DFT results

When InGaO3 (space group Cm, #8) (uniaxially strained by -1.6% along [001]) is calculated with PBEsol, the first-shell O bond distance (max.) is 2.197 Å and the mean ε_trans is 0.875 %.